Calculated properties

According to DD-r²SCAN, the Ag_Si defect in α-quartz silica (most favourable atomic arrangement for each defect charge) (remark: depends on the cell's size; not checked against measurements) has a pressure dependence of the (-1/-2) level above EV, d(ET − EV)/dP of -71 meV/GPa and a d(EC − ET)/dp, -1/-2 level of 200 meV/GPa.